DFT results

When the etch step (*O)3SiCl + HCl(g) + H2O(g) → (*O)2SiCl2 + *OH + H2O(g) (HCl breaking the Si-O back bond, with H2O as the proton's relay) on α-cristobalite SiO2 cut along the (101) plane and hydroxylated to 4.9 Q³ Si–OH groups per nm² (1.63 nm² cell) is calculated with r²SCAN+rVV10, the length of the new Si-Cl bond in the product is 2.05 Å and the length of the new O-H bond in the product is 0.96 Å.
We ran r²SCAN+rVV10 on the etch step (*NH)(*O)SiF2 + HCl(g) → (*NH)SiClF2 + *OH (HCl breaking the Si-O back bond; once the site has reacted with 1 HF) on amorphous Si2N2O surface with 1.7 NH2/nm², 3.4 OH/nm² and 3.4 NH/nm² (at the Si that starts bonded to F at 1.58, F at 1.60, O at 1.62 and N at 1.68 Å, whose 1.62 Å bond breaks, 1.18 nm² cell) (remark: its edge-sharing tetrahedra may be unusually reactive; one patch of a glass that a learned potential made; one site of one small amorphous model; the surface is metastable, as it has a lower form) and found that its length of the new Si-Cl bond in the product is 2.17 Å and its length of the new O-H bond in the product is 0.99 Å.